DFT results

tetragonal CsCl2F (P4/mmm)
functional: r²SCAN+rVV10
mean atomic volume: 29.5 Å³ per atom

cubic Tb4FeGa6Ge6 (Im-3m)
functional: r2SCAN
density: 8.09 g/cm3
decomposition energy ΔEd (compound minus competing phases): 73 meV per atom
total density of states (TDOS) at EF: 0.32 per eV per atom

ErFeIr (Imma), (011) surface
functional: r2SCAN
E_vac − EF: 3.30 eV

trigonal BaCu2SnS4 (P3_121)
functional: r2SCAN
density: 4.58 g/cm3
decomposition energy ΔEd (compound minus competing phases): -14 meV per atom
crystal binding energy relative to isolated atoms: 4.07 eV per atom
expt.: BaCu2SnS4 (trigonal, P31): density = 4.582 g/cm³ (calculated from X-ray cell)